First-principles data

- ZnO in the wurtzite structure with 4.17% of its O atoms removed without charge compensation, stress-free, Zn48O46 cell: LDA (remark: not checked against measurements) thickness-extensional coupling factor squared, k_t² 7.3 %